| Formula | Space group | Functional | Result |
|---|---|---|---|
| MgTiPtZn | F-43m | r2SCAN | mean Bader basin volume (Mg) 5.5 Å³; mean Bader basin volume (Ti) 11.2 Å³; mean Bader basin volume (Pt) 28.3 Å³; mean Bader basin volume (Zn) 15.5 Å³ |
| MgNi | Fd-3m | r2SCAN | mean Bader basin volume (Mg) 7.4 Å³; mean Bader basin volume (Ni) 22.1 Å³ |
| BaFe2P4 | I4/mmm | r2SCAN | mean Bader basin volume (Ba) 23.7 Å³; mean Bader basin volume (Fe) 12.5 Å³; mean Bader basin volume (P) 19.0 Å³ |
| SrMnAs2 | P4/nmm | r2SCAN | mean Bader basin volume (Sr) 19.3 Å³; mean Bader basin volume (Mn) 13.8 Å³; mean Bader basin volume (As) 29.8 Å³ |
| RbPb | I41/acd | r2SCAN | mean Bader basin volume (Rb) 34.7 Å³; mean Bader basin volume (Pb) 53.6 Å³ |
| Pd2CuZn8 | P-1 | r2SCAN | mean Bader basin volume (Pd) 17.5 Å³; mean Bader basin volume (Cu) 13.1 Å³; mean Bader basin volume (Zn) 12.8 Å³ |
| Ti2Nb6Ru | C2/m | r2SCAN | mean Bader basin volume (Ti) 11.6 Å³; mean Bader basin volume (Nb) 18.2 Å³; mean Bader basin volume (Ru) 22.2 Å³ |
| Zr4MnCu3 | P4/mmm | r2SCAN | mean Bader basin volume (Zr) 16.2 Å³; mean Bader basin volume (Mn) 20.0 Å³; mean Bader basin volume (Cu) 19.0 Å³ |